{"formula": "perovskite cell of 4 SrTiO3 units with 1 of its titanium atoms replaced by zirconium", "case": "(111) film clamped to the lattice of SrRuO3, space group P1, pseudocubic axes a ≤ b ≤ c, single domain at 0 K and fixed strain", "xc": "LDA", "remark": "the same calculation in r2SCAN+rVV10 missed its lab check; a very soft mode makes the permittivity uncertain normal to the film; functionals disagree over twofold along one direction; for one orientation of the dopants; the cell is polar, so this may be a frozen ferroelectric's response; omits the quantum motion that keeps real SrTiO3 non-polar", "directionally averaged static relative permittivity ε_r": 207, "zero-frequency dielectric constant for E ⊥ film plane": 248, "static k-value in the a direction": 348, "static relative permittivity along the b axis": 210, "total (ionic + electronic) dielectric constant in the c direction": 62.5}
{"formula": "Si:Hf0.5Zr0.5O2, tetragonal P42/nmc, 3.12% cation-site substitution with 1.56% O-site vacancies that are not charge-compensated", "case": "no applied stress, one SQS realization with cell contents Zr16Hf15SiO63", "xc": "HSE06", "remark": "the same calculation in r2SCAN+rVV10 missed its lab check; functionals disagree widely", "⟨ε^S⟩, static relative permittivity": 62.6, "smallest principal component of the clamped static dielectric tensor": 20.5, "intermediate principal clamped static permittivity ε^S": 69.3, "highest principal component of the static clamped-strain permittivity": 97.9}
{"formula": "rutile-structured TiO2 with Y-for-Ti and Cl-for-O substitutions (2 and 2, respectively, per 8-f.u. supercell)", "case": "lowest arrangement found, stress-free, space group Imma, the ideal rutile cell's axes a ≤ b, single domain at 0 K and fixed strain", "xc": "LDA", "remark": "the same calculation in r2SCAN+rVV10 missed its lab check; undoped rutile TiO2 comes out much too soft", "directionally averaged static relative permittivity ε_r": 48.8, "static k-value in the a direction": 54.9, "static relative permittivity along the b axis": 54.9, "total (ionic + electronic) dielectric constant in the c direction": 36.6}
{"formula": "polar Pca2₁ Hf0.5Zr0.5O2 containing Nd on 12.5% of cation sites together with compensating O-site vacancies on 3.12% of O sites", "case": "no applied stress, one SQS realization with cell contents Hf14Zr14Nd4O62", "xc": "PBEsol", "⟨ε^S⟩, static relative permittivity": 26.2, "static dielectric constant along the long a axis at fixed strain": 22.5, "static dielectric constant along b at fixed strain": 26.8, "κ along the polar axis c (static, fixed strain)": 29.2}